Computed values

compound; case; method; remark; result
clean Si(001)-(2×1) surface; reaction Si3H8(g) → Si3H7* + H* (dissociative adsorption) at the two atoms of one dimer (bare Si and bare Si), 2.36 nm² cell; transition-state theory on HSE06-D3(BJ)//r2SCAN+rVV10; "r2SCAN+rVV10 missed its lab check on barriers; a lower path may exist"; log10 k_ads→TS (k in s⁻¹) at 1000 °C 10.8
non-crystalline In-Zn oxide of metal composition In:Zn = 1:3; "Zn atom (bonded to 3 O; to 4 O without the defect; 1.72 Å from the defect) at an O vacancy (charge 0; the missing O was bonded to 1 In and 3 Zn; nearest metals Zn at 1.7 Å, In at 1.9 Å, Zn at 2.1 Å, Zn at 2.4 Å and Zn at 3.2 Å)"; r2SCAN meta-GGA; "such values missed their lab check; a learned potential made the glass; it may ionize in a larger cell"; "nuclear quadrupole coupling constant C_Q of ⁶⁷Zn 21.9 MHz; EFG asymmetry parameter η 0.56"